DFT results

Q: What does DFT (r2SCAN) give for the Pd-Pt-Au compound Pd$_8$PtAu$_3$ in P$\bar{1}$?
A: The average Bader charge of Pd is 0.06 e, the average Bader charge of Pt is -0.17 e and the average Bader charge of Au is -0.11 e.

Q: What does DFT (r2SCAN) give for the Mg-Pd-Al compound Mg$_4$PdAl in I422?
A: The average Bader charge of Mg is 1.22 e, the average Bader charge of Pd is -3.36 e and the average Bader charge of Al is -1.52 e.